First-principles data

DFT-PBE run on Ag₃Li₃NAs in P3m1 finished: density of states within about 0.2 eV of the Fermi level = 0.127 states/eV per atom
DFT-PBEsol run on In2F in P-3m1 finished: density of states within about 0.2 eV of the Fermi level = 0.257 states/eV per atom, mean Fermi velocity = 10.92 10⁵ m/s